DFT results

Task: estimate the transition-state theory on r2SCAN+rVV10 (no better than guessing on published processes) result for the initial uptake of bis(ethylcyclopentadienyl)ruthenium after the inhibitor butanal (100 Pa; a layer with a one-molecule gap in each cell wherever it stays) on bare ruthenium(0001) versus amorphous Al2O3, OH coverage 7.2 nm⁻² (P_prec = 10 Pa) (remark: this method missed its lab check on sticking probabilities; first steps on ideal surfaces, not a film's selectivity; one patch of a glass that a learned potential made; the slab has a lower form; this approach missed its lab check on selectivity; uptake on Al2O3 is rough; uptake on Ru(0001) may be too high).
Answer: log10 uptake rate on Ru(0001) minus log10 uptake rate on Al2O3 at 150 °C 17.6, log10 uptake rate on Ru(0001) minus log10 uptake rate on Al2O3 at 250 °C 15.4 and log10 uptake rate on Ru(0001) minus log10 uptake rate on Al2O3 at 350 °C 13.9